Simulation summary

amorphous La2Si2O7, reaction La-O + NH3 → La-NH2 + H-O of one molecule with one La-O bond, at one 2.43 Å bond picked as typical, with the attacked La bonded to 8 O, and the leaving O to 1 Si and 2 La at angles of 108° and 157° to the bond, at the transition state by r²SCAN+rVV10 (remark: a learned potential made the glass; other bonds change too; a higher saddle may lie on the way) → imaginary wavenumber with the rest of the glass held still 216 cm-1, distance from the attacked La to the leaving O 3.68 Å, distance from the attacked La to the molecule's N 2.87 Å, distance from the molecule's N to the transferred H 1.42 Å, distance from the leaving O to the transferred H 1.12 Å
organosilicate glass (SiCOH) with one methyl group to each Si (modelled as Si22C22O33H66), reaction Si-CH3 + HBr → Si-Br + CH4 of one molecule with one Si-CH3 bond, at one 1.85 Å bond picked for a low product, with the attacked Si bonded to 2 O and 2 C, and the leaving C to 3 H and 1 Si at angles of 111°, 111° and 112° to the bond, at the transition state by r²SCAN+rVV10 (remark: the glass is a bond-switching model) → imaginary wavenumber with the rest of the glass held still 140 cm-1, distance from the attacked Si to the leaving C 2.29 Å, distance from the attacked Si to the molecule's Br 3.37 Å, distance from the molecule's Br to the transferred H 2.11 Å, distance from the leaving C to the transferred H 1.19 Å
GeS2 in the amorphous state, reaction S-S + CH3OH → S-OCH3 + H-S of one molecule with one S-S bond, at one 2.05 Å bond picked as typical, with the attacked S bonded to 1 S and 1 Ge, and the leaving S to 1 S and 1 Ge at an angle of 93° to the bond, at the transition state by r²SCAN+rVV10 (remark: a learned potential made the glass; the highest of 2 saddles) → imaginary wavenumber with the rest of the glass held still 187 cm-1, distance from the attacked S to the leaving S 2.64 Å, distance from the attacked S to the molecule's O 1.68 Å, distance from the molecule's O to the transferred H 2.45 Å, distance from the leaving S to the transferred H 1.35 Å
a-SiO_x with x = 1.75 (simulation cell: Si40O70), reaction Si-Si + HBr → Si-Br + H-Si of one molecule with one Si-Si bond, at one 2.35 Å bond picked as typical, with the attacked Si bonded to 3 O and 1 Si, and the leaving Si to 3 O and 1 Si at angles of 106°, 109° and 117° to the bond, at the transition state by r²SCAN+rVV10 (remark: the glass is a bond-switching model; other bonds change too) → imaginary wavenumber with the rest of the glass held still 601 cm-1, distance from the attacked Si to the leaving Si 2.79 Å, distance from the attacked Si to the molecule's Br 3.01 Å, distance from the molecule's Br to the transferred H 1.95 Å, distance from the leaving Si to the transferred H 1.64 Å